Crystal	Symmetry	System	Theory	Surface energy per unit area [J/m2]
intermetallic Ta4RhCo	#124	(101) slab, film thickness 3.9 Å	r²SCAN	2.8